Computed values

crystal, system, functional, remark, "log10 of the equilibrium fractional coverage by the intact molecule, ignoring reactions (250 °C)"
"methylated amorphous SiO2 (a model of SiOCH), with 2.8 Si-CH3 and 1.4 OH per nm²", "H2 adsorbed on a full inhibitor layer of butylphosphonic acid (bound by BuPO3H2 + OH* → PC4H10O3* + H2O; 0.7 per nm²), 1.45 nm² cell, gas at 10 Pa", transition-state theory on rev-vdW-DF2//r2SCAN+rVV10, r2SCAN+rVV10 missed its lab check on layers' densities and losses; one patch of a glass that a learned potential made; the slab may have a lower form, -8.1